First-principles data

Q: What does DFT-PBEsol give for the (110) surface of Pd8AuSn2 in C2/m (7.8 Å film)?
A: The density of states within about 0.2 eV of the Fermi level is 0.512 states/eV per atom.

Task: estimate the DFT-PBEsol result for Mg2In7 (0001) in P-31m, No. 162 (film thickness 14.6 Å) (remark: doubtful: the k-mesh, or the interpolation on it, may be too coarse).
Answer: density of states within about 0.2 eV of the Fermi level 0.411 states/eV per atom

Q: What does DFT-PBEsol give for YCo2BGe (100) in I4mm, No. 107 (film thickness 5.6 Å)?
A: The density of states within about 0.2 eV of the Fermi level is 0.810 states/eV per atom.

Q: What does DFT-HSE06 give for Zr2S (11-20) in P-3m1, No. 164 (film thickness 10.6 Å)?
A: The density of states within about 0.2 eV of the Fermi level is 0.471 states/eV per atom.

Q: What does DFT-HSE06 give for a thin (001)-oriented layer of LaRhAl2 (ca. 11 Å thick, in the ordered crystal's own setting, outermost Al sites occupied by Sn)?
A: The density of states within about 0.2 eV of the Fermi level is 0.569 states/eV per atom.

Q: What does rMS-RPBEl give for MgRh4Se8 (001) in F-43m, No. 216 (film thickness 5.2 Å)?
A: The density of states within about 0.2 eV of the Fermi level is 0.726 states/eV per atom.

Q: What does HSE06+D3(BJ) give for a freestanding sheet of ErHCl in R-3m, No. 166 (thickness 1 layer)?
A: The density of states within about 0.2 eV of the Fermi level is 0.140 states/eV per atom, the spin polarisation near the Fermi level is 24.50 % and the largest spin moment on one atom is 2.967 μB.

Q: What does DFT-PBEsol give for the (001) surface of La2PdIn2 in C2/m (11.3 Å film)?
A: The density of states within about 0.2 eV of the Fermi level is 0.965 states/eV per atom.